First-principles data

Formula; Symmetry; Method; Formation energy referenced to the F-43m phases of ZnTe and ZnS [meV/atom]
Zn2TeS; P-4m2; PBE+D3(BJ); 59.00